Crystal; Symmetry; System; Functional; Remark; Result
Ru(0001), with a quarter layer of O in hcp hollows (2×2); -; band of the symmetric Ru-O stretch of O bonded to three Ru (4 modes per cell), 1.0 nm² cell; r²SCAN+rVV10; such values missed their lab check in r2SCAN+rVV10; ω_harm (intensity-weighted mean) 539 1/cm
N,Cl-codoped polar orthorhombic ZrO2 (Pca2_1) with N on 1.56% and Cl on 1.56% of the anion sites; -; Zr32O62NCl cell at its equilibrium lattice parameters; HSE06; not checked against measurements; one third of the trace of the optical dielectric tensor 4.76
gas-phase dissociation Co(MeCp)(C4H6) → Co(MeCp) + 1,3-C4H6; -; ligand: butadiene; B2GP-PLYP-D3(BJ)//ωB97X-D3(BJ); not checked against measurements; 0 K bond dissociation energy 3.50 eV
parallel-plate capacitor of wurtzite-type Al0.67Sc0.33N(0001) with both Pt(111) plates grounded; -; 8 cation planes thick, ordered alloy with zigzag chains of the rarer cation, fcc Pt strained to fit the film, abrupt single-domain model, polarized from bottom to top, with one added H atom in the layer of cation plane 4 from the bottom, one per 55 Å², neutral cell, planes counted from the interface that the polarization points away from; r²SCAN+rVV10; not checked against measurements; "layer-resolved defect-induced band shift vs. E_F (cation layer 1) -0.22 eV; layer-resolved defect-induced band shift vs. E_F (cation layer 2) -0.38 eV; layer-resolved defect-induced band shift vs. E_F (cation layer 3) -0.52 eV; layer-resolved defect-induced band shift vs. E_F (cation layer 4) -0.87 eV; layer-resolved defect-induced band shift vs. E_F (cation layer 5) -0.62 eV; layer-resolved defect-induced band shift vs. E_F (cation layer 6) -0.46 eV"
NbN; Fm-3m, #225; uniaxial strain ⊥ (111), zero transverse strain; PBEsol; in r2SCAN the structure is unstable, or nearly so, even before it's strained; "σ_true (tension, ε = 1.2%) 4.98 GPa; σ_true (tension, ε = 3%) 12.0 GPa; σ_true (tension, ε = 6%) 22.8 GPa; σ_true (tension, ε = 9%) 31.8 GPa; σ_true (tension, ε = 12%) 39.2 GPa; σ_true (tension, ε = 15%) 44.8 GPa"
HF attack on cluster-modeled low-k organosilicate (Si(OH)3-CH3) in water with Si-C bond rupture; -; no additional explicit waters, 1 M etchant, associative pathway; ωB97M-V/SMD//B3LYP-D4; this method missed its lab check; "free energy of the pre-reaction complex with respect to the isolated reactants at 25 °C 4.1 kJ/mol; free energy of TS1 (Si–F formation with H transfer) relative to the isolated reactants at 25 °C 97.6 kJ/mol; G(adduct intermediate) − G(separated reactants) at 25 °C 54.5 kJ/mol; relative free energy of TS2 at 25 °C (Si-C cleavage and H transfer, separated reactants taken as zero) 158.1 kJ/mol; relative Gibbs energy of the post-reaction complex (25 °C, separated reactants as zero) -111.4 kJ/mol"
gaseous IrH(OH)Cl3; -; -; ωB97M-V//ωB97X-D3(BJ); -; ground-state spin multiplicity 3
W segregated to the coincidence interface between Cu(111) and C-terminated 3C-SiC(-1-1-1); -; Cu-site substitutional solute 0.6 Å off the interface plane, 1 solute per 0.72 nm², 13:9 surface-cell ratio, 13.9° in-plane rotation, SiC under -1.4% and -1.4% strain; r2SCAN; "not checked against measurements; an idealized interface, with no sites tried inside the SiC"; segregation energy ΔE_seg from a bulk Cu substitutional site (negative if bound) -0.52 eV
TS for the abstraction SnCl2 + GeH3 → SnCl + GeH3Cl in the gas phase; -; doublet reaction channel; ωB97X-D3(BJ); -; "breaking tin–chlorine bond distance 2.62 Å; breaking-bond Sn-Cl MBO 0.51; forming Ge–Cl bond length 2.39 Å; Mayer bond order of the incipient Ge···Cl bond 0.58"
the reaction MoO2I2* + BH2* → MoO2I* + BH2I* on Mo(111); -; -; RPBE//rev-vdW-DF2; "this method puts whole depositions too far uphill; a bond is so stretched that an adsorbate may be little more than its pieces; a pose with a barely broken bond is lower"; reaction energy at infinite separation of the adsorbed species 3.24 eV
V-substituted 2H-MoTe2 (P63/mmc, 12.5% of the Mo sublattice, 1.6×10²¹ dopants/cm³); -; layered bulk, neutral dopants in a periodic supercell, undoped r2SCAN+rVV10 lattice parameters, without SOC; r²SCAN on r²SCAN+rVV10 geometries; the same calculation in HSE06 missed its lab check; calculated dopant-induced band-gap change ΔE_g between host-derived band edges -0.097 eV
amorphous gallium zinc oxide with an atomic Ga:Zn ratio of 1:2; -; "O atom (neighbours Ga at 1.83 Å (which has 4 O), Zn at 1.90 Å (3 O), Zn at 2.00 Å (5 O); 2.53 Å from the defect) at an O vacancy (charge +1; the missing O was bonded to 2 Ga and 1 Zn; nearest metals Zn at 1.4 Å, Ga at 2.1 Å, Ga at 2.5 Å, Ga at 2.7 Å and Ga at 3.3 Å)"; HSE06 on r²SCAN geometries; "not checked against measurements; a learned potential made the glass; this form is never the stable one in HSE06"; "¹⁷O isotropic hfcc -68.0 MHz; smallest-magnitude ¹⁷O A-tensor principal component -56.7 MHz; ¹⁷O HFC tensor principal value of intermediate magnitude -57.2 MHz; ¹⁷O HFC tensor principal value of greatest magnitude -90.0 MHz"
C interstitial near the amorphous Al2O3/amorphous InGaZn4O7 interface; -; depth 1.8 Å in amorphous InGaZn4O7 measured from interface 1, bonds to 3 O in the +4 charge state and to 1 O and 2 Zn in the 0 state; HSE06; "one site in one model; one charge is only metastable; the glass itself may hold the carrier; a lower electronic state wasn't relaxed; not converged with the cell's size; its depth differs with its charge; this method missed its lab check; includes rebonding"; ΔQ = (Σ m_i ΔR_i²)^½ between charge states +2 and 0 21.0 amu^½ Å
bare Ag(111) surface; -; ordered monolayer of the thiol C11H24OS (R-SH → RS* + ½ H2, R = 11-hydroxyundecyl); rev-vdW-DF2; "not checked against measurements; without the metal adatoms that real thiolates bind; a small difference, which magnifies errors"; "reaction energy per additional molecule as coverage goes from 3.97 to 4.63 nm⁻² (negative if favourable) -1.8 eV; reaction energy per additional molecule as coverage goes from 4.63 to 5.56 nm⁻² (negative if favourable) -1.6 eV"
isolated Ni adatom on Rh(111) under 3% biaxial compressive strain; -; -; transition-state theory on RPBE with PBEsol's prefactor; "not checked against measurements; functionals disagree on its spin"; "site-to-site jump frequency per path along the easiest direction at 25 °C 9.7e+09 s⁻¹; site-to-site jump frequency per path along the easiest direction at 100 °C 3e+10 s⁻¹; site-to-site jump frequency per path along the easiest direction at 250 °C 1e+11 s⁻¹"
ordered Hf0.5Zr0.5O2; Pc, #7; defect pair of an O monovacancy and a Sr dopant on a Hf site (V(O)–Sr(Hf)), polar orthorhombic phase, Hf and Zr in alternate (001) planes, charge +1, spin 1/2, on the O site with 2 Hf and 1 Zr at a mean 2.11 Å, about C1 symmetry, nucleus: Hf with 7 O at 2.09 to 2.23 Å, 3.81 Å from the atom with the most spin; HSE06; this charge is never the stable one; "atomic spin population (Voronoi partitioning) 0.000 electrons; integrated d spin density inside the atomic PAW sphere -0.001 electrons"
Ge(111), with one H on each top Ge atom; -; "etch step (*Ge)GeCl3 → *GeCl + GeCl2(g) (GeCl2 leaving; once the site has reacted with 2 HCl), 1.25 nm² cell"; r²SCAN+rVV10; "its k-points omit Γ, so the gap may be too wide; may include the relief of strain in an etched pit"; "vacuum-referenced energy of the slab's highest occupied state after reaction and desorption of any volatile product -4.96 eV; E_LUMO of the reacted slab (E_vac = 0, any gas product removed) -3.44 eV"
bare hexagonal La2O3(0001); -; ordered monolayer of the sulfonic acid C10H5F17O3S (R-SO3H → RSO3* + H*, R = 1H,1H,2H,2H-perfluorodecyl, H* on a surface anion), 2.49 molecules per nm², 1 per cell; rev-vdW-DF2; "this kind of calculation missed its lab check; includes a rearrangement of the surface"; monolayer thickness (top atom of the uncoated surface to top atom of the molecules, excluding H) 12.0 Å
tetragonal PbTiO3; P4mm; Se on O's site, on the 1b site with 1 Ti neighbours at a mean 1.76 Å; r2SCAN; -; "number of singly occupied orbitals in the +6 charge state 0.0; number of singly occupied orbitals in the +1 charge state 1; number of singly occupied orbitals in the 0 charge state 0.0; Se site-projected magnetic moment inside the PAW augmentation sphere, defect charge +1 0.31 Bohr magnetons"
Sc-substituted rutile TiO2 (8-f.u. supercell, 2 Sc_Ti, 1 oxygen vacancy); -; most energetically favorable configuration examined, (101) film epitaxially constrained to the RuO2 lattice, symmetry P1; r²SCAN+rVV10; "not checked against measurements; the film keeps a shear from its dopants' order"; "in-plane film strain due to the basal lattice mismatch (positive if tensile) -3.69 %; in-plane strain imposed via lattice parameter c (positive = tensile) 1.68 %"
reaction NiCp(NO)* → Ni(cyclo[CCHCHCHCH])(NO)* + H* on Al/Ni-terminated NiAl(110) precovered with 22.4 Ni per nm²; -; 0.94 nm² surface supercell; RPBE//rev-vdW-DF2; "the surface itself rearranges; the layer rearranges into a higher form than its reference, and a lower one may exist; it binds differently on the clean surface"; transition-state energy relative to that on the clean surface, both referenced to the gas phase -3.37 eV
hydroxylated anatase TiO2(001) at a terminal OH coverage of 4.7 nm⁻²; -; Mo atom (bonded to O and 4 Cl, and to O of the surface) of intact adsorbed MoOCl4, adsorbate coverage of 0.78 per nm²; r²SCAN ΔSCF on r²SCAN+rVV10 geometries; "not checked against measurements; the real surface's full reconstruction is left out; less sure for a transition metal in a compound"; initial-state contribution to the Mo 3d5/2 XPS shift relative to Mo bonded to O and 4 Cl in the isolated MoOCl4 molecule -0.09 eV
amorphous Ti42Si8N50; -; -; r2SCAN; "not checked against measurements; a learned potential made the glass"; mean number of N neighbors of a Si atom (within 2.2 Å) 2.9
Ba,Nb co-doped antipolar orthorhombic Pbca ZrO2 with 3.12% Ba and 6.25% Nb on the cation sites; -; unstressed, disorder represented by a single Zr29Nb2BaO64 quasirandom cell; HSE06 on r²SCAN+rVV10 geometries; not checked against measurements; calculated band gap (counting any defect levels) 4.30 eV
product complex of the gas-phase ligand exchange Ir(acac)(cod) + Al(CH3)2Cl → Ir(cod)Cl + Al(acac)(CH3)2; -; "singlet; acac: acetylacetonate, cod: 1,5-cyclooctadiene"; ωB97X-D3(BJ); -; "d(Ir–O) for the bond broken by the reaction 3.37 Å; MBO(Ir–O) for the bond broken during the reaction 0.00; d(Al–Cl) for the bond broken by the reaction 2.50 Å; MBO(Al–Cl) for the bond broken during the reaction 0.47; Ir-Cl bond distance (bond that forms during the reaction) 2.36 Å; Mayer bond order for the iridium–chlorine bond established in the course of the reaction 0.58"
Si0.5Ge0.5(100)-(2×1) surface, each dimer atom capped by one F; -; "etch step (*Ge)GeF3 + H(g) → *Ge• + GeHF3(g) (H• breaking the last Ge-Ge back bond; once the site has reacted with 2 F2), surface unit cell of 1.22 nm²"; HSE06-D3(BJ)//r²SCAN+rVV10; "this method missed its lab check on barriers; its electronic state is in doubt; no saddle was found; one random arrangement of the alloy; semilocal DFT tends to lower or remove radicals' barriers"; E_a,overall (largest rise from any state to a later one, incl. desorption) 0.60 eV
Ti(C6H6)2(NH3)(ads) → Ti(C6H6)2(ads) + NH3(ads) on mixed-terminated (N/Ti) TiN(100); -; -; rev-vdW-DF2; -; "d(Ti–N) at the transition state for the bond being cleaved 3.00 Å; ν‡ (magnitude of the imaginary frequency, fixed slab) 129 1/cm; Bader charge on the adsorbate in the transition state (net) -0.02 e; ΔZPE‡ (forward) -0.05 eV"
Sn on Ga's site with added H near the interface of amorphous HfO2 on amorphous InGa3Zn2O8; -; 1.2 Å into the amorphous InGa3Zn2O8 from interface 1; HSE06; "one site in one model; includes a wider rearrangement of the stack; not checked against measurements"; reaction energy for defect passivation using H2 molecules as source or sink of atoms, Fermi level at the middle of the amorphous InGa3Zn2O8 band gap (exothermic negative) -2.08 eV
gaseous Ga(NHMe)3; -; name: tris(methylamido)gallium; CCSD(T)//ωB97X-D3(BJ); -; vertical ionization potential 8.26 eV
clean GaAs(111)A-(2×2) surface; -; "reaction H2S(g) → SH* + H* (dissociative adsorption; SH goes to the Ga atom and H to the As atom) at two bonded surface atoms (bare Ga and bare As), surface cell area 1.66 nm²"; r²SCAN+rVV10; -; "Bader partial charge of the reacting gallium atom at the transition state 0.80 e; Bader partial charge of the reacting arsenic atom at the transition state -0.55 e; Bader partial charge of the reacting sulfur atom at the transition state -0.34 e; Bader partial charge of the reacting hydrogen atom at the transition state 0.08 e"
amorphous Hf2Si2O5N2; -; one H2O molecule, at one cell's bottleneck, centred 1.18 Å from the nearest atom of the undisturbed glass, closest contact H to O 1.79 Å; r²SCAN on r²SCAN+rVV10 geometries; "not checked against measurements; a learned potential made the glass; bonds of the glass change; for the intact gas, which may also react with the glass; the gas reacts beyond the saddle"; "overall permeation barrier along the optimal minimum-energy path (MEP) through the glass, referenced to the isolated gas species 2.43 eV; E_a for diffusion (highest transition state on the easiest route through the glass vs. the most stable site) 3.05 eV"
H interstitial in an amorphous Ga-Zn mixed oxide (Ga:Zn = 2:1 by moles of metal); -; 168-atom cell, configuration 8, Fermi energy at the conduction band edge, ½H2 reference; HISS; "a learned potential made the glass; not checked against measurements; corrected for the glass's own relaxation"; defect formation energy at the lowest-energy site (q = -1, only the hydride counted for q = -1) -0.38 eV